DFT results

At the DFT (r2SCAN) level, ordered NbAl₀.₅Ga₀.₅ (P2/c, no. 13) shows a DOS within ~0.4 eV of E_F of 0.337 states/eV per atom.

According to hybrid DFT (HSE06), Al₈Fe₄Hf (I4/mmm, no. 139) (under 7.5 GPa pressure) has a DOS within ~0.4 eV of E_F of 0.295 states/eV per atom, a DOS spin polarization near E_F of -8.89 % and a max. atomic spin moment m_s of 2.257 Bohr magnetons.

According to DFT (r2SCAN), Ni₆CrHf (Pmm2, no. 25) has a DOS within ~0.4 eV of E_F of 1.012 states/eV per atom and a max. atomic spin moment m_s of 2.693 Bohr magnetons.

According to OFR2, ordered PtGe₀.₅Sn₀.₅ (Fdd2, no. 43) has a DOS within ~0.4 eV of E_F of 0.409 states/eV per atom.

At the HSE06+D3(BJ) level, Sc₃TeS₂ (P3̄m1, no. 164) (under 3 GPa pressure) shows a DOS within ~0.4 eV of E_F of 0.407 states/eV per atom.

According to DFT (PBEsol), PdCo₃Fe₄B₄ (Amm2, no. 38) (strained +1.8% in shear between [100] and [010]) has a DOS within ~0.4 eV of E_F of 0.899 states/eV per atom, a DOS spin polarization near E_F of -31.80 %, a max. atomic spin moment m_s of 1.876 Bohr magnetons, an energy relative to the unstrained structure of 1.057 meV per atom and a τ_shear of 2.107 GPa.

According to DFT (PBEsol), triiron boride (I4̄2m, no. 121) ((001) in-plane biaxial strain of +1.5%) has a DOS within ~0.4 eV of E_F of 0.883 states/eV per atom, a DOS spin polarization near E_F of 1.20 %, a max. atomic spin moment m_s of 1.915 Bohr magnetons, an energy relative to the unstrained structure of 6.047 meV per atom and an average in-plane normal stress (+ tensile, − compressive) of 6.944 GPa.

At the DFT (PBEsol) level, CrLi₂RbO₄ (I4̄2m, no. 121) (FM state) shows a DOS within ~0.4 eV of E_F of 0.303 states/eV per atom, a DOS spin polarization near E_F of 95.38 % and a max. atomic spin moment m_s of 0.738 Bohr magnetons.